Computed values

We ran RPBE-D3(0) on r2SCAN+rVV10 geometries on a single F atom on pristine freestanding graphene (remark: r2SCAN+rVV10 missed the one such barrier measured; bonds of the sheet break open; the atom probably desorbs more easily than it passes; partly strain, at r2SCAN+rVV10's lattice constant) and found that its barrier height for translocation through the sheet starting from where it lands is 9.13 eV.
When single Cl atom + free-standing monolayer h-BN with a 6-atom, one-ring pore and 6 rim atoms each terminated by one H is calculated with rev-vdW-DF2 on r2SCAN+rVV10 geometries (remark: r2SCAN+rVV10 missed the one such barrier measured; partly strain, at r2SCAN+rVV10's lattice constant), the barrier height for translocation through the sheet starting from where it lands is 0.72 eV, the energy of the membrane-crossing transition state relative to the separated atom and sheet is -0.19 eV, the energy of the penetration transition state referenced to ½ Cl<sub>2</sub> is 1.23 eV and the penetration TS energy referenced to an adatom on the defect-free sheet is 0.56 eV.
We ran RPBE on r2SCAN+rVV10 geometries on one Pt atom on free-standing monolayer 1H-MoS2 with one S vacancy in the upper face, at 4% biaxial tension (remark: not checked against measurements) and found that its penetration barrier from above, relative to the landing site is 3.69 eV and its energy barrier for penetration through the sheet from below, measured from the landing site is 1.13 eV.
We ran HSE06-D3(BJ) on r2SCAN+rVV10 geometries on the system of one F atom and a single unsupported 1H-WSe<sub>2</sub> sheet without defects (remark: r2SCAN+rVV10 missed the one such barrier measured; the atom probably desorbs more easily than it passes; partly strain, at r2SCAN+rVV10's lattice constant) and found that its barrier height for translocation through the sheet starting from where it lands is 3.15 eV.
We ran rev-vdW-DF2 on r2SCAN+rVV10 geometries on one Ga atom on free-standing monolayer 1H-MoTe2 with one Mo vacancy (remark: not checked against measurements; a trap on the path costs more to leave; the highest hop lies on one face, not in the crossing; assumes that the spin changes freely; leaving the opening costs more) and found that its cross-layer diffusion barrier starting at the landing site is 0.28 eV.
We ran rev-vdW-DF2 on r2SCAN+rVV10 geometries on one V atom on a free-standing 1H-WSe<sub>2</sub> monolayer with an Se tetravacancy, two adjacent sites vacant in both the top and bottom faces (remark: not checked against measurements; leaving the opening costs more) and found that its cross-layer diffusion barrier starting at the landing site is 1.02 eV.
We ran HSE06-D3(BJ) on r2SCAN+rVV10 geometries on one P atom on free-standing pristine monolayer 1H-MoS2 (remark: r2SCAN+rVV10 missed the one such barrier measured; the atom probably desorbs more easily than it passes; partly strain, at r2SCAN+rVV10's lattice constant) and found that its barrier height for translocation through the sheet starting from where it lands is 2.34 eV.
We ran rev-vdW-DF2 on r2SCAN+rVV10 geometries on one cesium atom on free-standing monolayer 1H-MoTe<sub>2</sub> with oxygen in place of one tellurium of the upper face (remark: not checked against measurements) and found that its penetration barrier from above, relative to the landing site is 6.83 eV and its energy barrier for penetration through the sheet from below, measured from the landing site is 6.15 eV.